First-principles data

Cs2LiYI6 (space group Fm-3m), +2% uniaxial strain along [110] by GGA-PBEsol (remark: doubtful) -> direction-averaged hole mass m_h (harmonic mean) 0.842 m0
GaSCl (space group Amm2), -0.75% biaxial strain in the (001) plane by SCAN+rVV10 -> direction-averaged hole mass m_h (harmonic mean) 1.498 m0, strain-induced change in total energy 1.246 meV per atom, ⟨σ_∥⟩ (tension positive) -0.817 GPa